Within r2SCAN+rVV10, Sr2PaP3 (Fddd) is found to have a crystal density of 5.23 g/cm^3 and a cohesion energy of 4.97 eV/atom.
NiCrTiS4 (Imma) was studied in time-dependent r2SCAN, where its position of the main maximum of −Im(1/ε) in TD-DFT equals 22.1 eV.